Simulation summary

missing O atom with 2 F atoms added, near the boundary of amorphous HfO$_{2}$ on amorphous InGa$_{3}$Zn$_{2}$O$_{8}$, 2.5 Å into the amorphous InGa3Zn2O8 from interface 1 | HISS (remark: one site in one model; includes a wider rearrangement of the stack; a lower structure may be missing; not checked against measurements) | binding energy (positive if bound) relative to 2 free F atoms (Fermi level at the VBM of amorphous InGa3Zn2O8): 2.20 eV | binding energy (positive if bound) relative to 2 free F atoms (Fermi level at mid-gap of amorphous InGa3Zn2O8): 6.01 eV